1. La3InO6 [Cmc21], (221) surface: r2SCAN surface formation energy 0.93 J/m2
2. MgNbB4 [Pmmm], (111) surface: r2SCAN surface formation energy 2.56 J/m2
3. Sn3Zn6P8(101) [P-4m2, #115]: r2SCAN surface formation energy 0.68 J/m2
4. digallium pentatelluride (Ga2Te5) [P2_1/c, #14], (001) surface plane: r2SCAN+rVV10 (remark: may be polar) surface formation energy 0.32 J/m2
5. Sn7GeO16(100) [Immm, #71]: r2SCAN surface formation energy 1.24 J/m2
6. Co7Mn2Ge3(100) [I4/mmm, #139]: r2SCAN surface formation energy 1.94 J/m2
7. SnLi2S3(111) [C2/m, #12]: r2SCAN+rVV10 surface formation energy 0.61 J/m2
8. CaIn4Sn4 [I4/mmm], (310) surface: r2SCAN surface formation energy 0.31 J/m2